Simulation summary

SnCoCuSe4 (space group Imma), +3% biaxial (001) strain at constant perpendicular cell length by PET-OMAD-S (machine-learned potential) => E_strain 17.41 meV per atom, mean in-plane stress (negative in compression) 4.287 GPa
ordered Ga0.2Al0.8P (space group I-4m2) by HSE06 => polycrystalline longitudinal elastic wave velocity vl 7.514 km/s, polycrystalline shear wave velocity 4.410 km/s, θD from elastic constants 532.2 K
Mo3Ti5 (space group P4/mmm) by MS-B86bl => density of states within about 0.2 eV of the Fermi energy 1.556 states/eV per atom
Hf2ZrS (space group Cmcm) by r2SCAN => θD from elastic constants 305.5 K
CrKF6 (space group R-3), 120° spiral spin structure by HISS => maximum local spin moment 0.855 μB, total energy with respect to the solution started from parallel spins 0.320 meV per Cr atom
Ni3Pd2Co2 (space group Imm2) by EAM (force field) => compression modulus 159 GPa
Y2Ga4ScAlN8 (space group Amm2), -2% uniaxial strain along [001] by HLE16 => median photon energy hν for optical transitions 6.589 eV
Fe4YBaP4 (space group P4/mmm), at 3 gigapascals by LDA => calculated band-gap energy 0.0 eV
TlAsP2O6 (space group P2_1) by PBEsol => mass density 4.181 g/cm^3, mean nearest-neighbor separation 1.670 Å, a-axis length 5.107 Å, lattice constant b 7.297 Å, unit cell dimension c 9.381 Å, β (conventional cell) 96.59 deg
BiZnSrF (space group P4/nmm), +0.5% equibiaxial strain in (001) by SevenNet-l3i5 (machine-learned potential) => V/N 24 Å^3/atom
Sc3CoPb3Ge2 (space group P-62m) by PET-OMat-S (machine-learned potential) => E_form -0.2 eV atom⁻¹
BaCaHgP2 (space group P1), P1 order with 64% unlike pairs by vdW-DF-cx (remark: doubtful: it includes the strain energy of another functional's geometry) => relative energy E_rel (reference: Cmc21 ordering) 73.98 meV per atom
SnZrS4 (space group P-4m2) by r2SCAN (remark: doubtful) => directional harmonic mean hole mass ⟨1/mh*⟩⁻¹ 0.755 m_0
RuSrTeO6 (space group P312), -1.5% equibiaxial strain in (0001) by HSE06 => a-axis length 5.141 Å, unit cell dimension c 5.460 Å, mass density 5.479 g/cm^3, mean nearest-neighbor separation 1.995 Å, min. O–1NN distance 1.920 Å, longest O bond length in the first coordination shell 1.974 Å
Ni5Co3Si4 (space group P3m1) by SevenNet-l3i5 (machine-learned potential) => E_form -0.5 eV atom⁻¹
Re3P (space group I-4) by r2SCAN => E_form -0.1 eV atom⁻¹